formula & space group & system & functional & remark & E$_f$ [eV per atom] \\
\hline
BaBiLi & P$\bar{6}$m2, hexagonal & - & SevenNet-0 (machine-learned potential) & - & -0.9 \\
NaSSeY & Cm, monoclinic & - & SevenNet-0 (machine-learned potential) & - & -1.8 \\
NNbTa & P31m, trigonal & - & LAK & doubtful: it includes the strain energy of another functional's geometry & -1.0 \\
AsInSb$_2$Se$_2$Te$_4$ & Imm2, orthorhombic & - & DFT (PBE) & doubtful: it includes the strain energy of another functional's geometry & 0.0 \\
GeNi$_2$Si & P2$_1$/m, monoclinic & - & PW91 & doubtful: it includes the strain energy of another functional's geometry & -0.4 \\
CO$_2$V$_2$ & I$\bar{4}$m2, tetragonal & two-dimensional crystal, 1 layer & PBE+D3(BJ) & - & -1.2 \\
TiInO3 & R3c & - & DFT (PBE) & - & -2.1 \\
AlCNW & P3m1, trigonal & - & PET-OMat-S (machine-learned potential) & - & -0.3 \\
Ca$_3$GeSi$_5$ & R3, rhombohedral & - & DFT (PBEsol) & doubtful: it includes the strain energy of another functional's geometry & -0.4 \\
H$_6$Hf$_2$Ti$_3$Zr & Pm, monoclinic & - & revPBE & doubtful: it includes the strain energy of another functional's geometry & -0.3 \\
Hf$_3$N$_8$Si$_3$ & R3, rhombohedral & - & DFT (PBE) & doubtful: it includes the strain energy of another functional's geometry & -1.1 \\
Al$_2$RhRu & P4/mmm, tetragonal & - & DFT (PBE) & - & -0.9 \\
CrGeTe$_3$ & R$\bar{3}$, rhombohedral & - & PBE+D3(BJ) & - & -0.2 \\
CoIrNiSi$_6$ & I4mm, tetragonal & - & DFT (PBE) & doubtful: it includes the strain energy of another functional's geometry & -0.4 \\
Na2Li4CdCl8 & I4/mmm & - & SevenNet-0+D3(BJ) (machine-learned potential) & - & -1.8 \\
MoS$_2$Te$_2$W & Pm, monoclinic & - & optB86b-vdW & doubtful: it includes the strain energy of another functional's geometry & -0.5 \\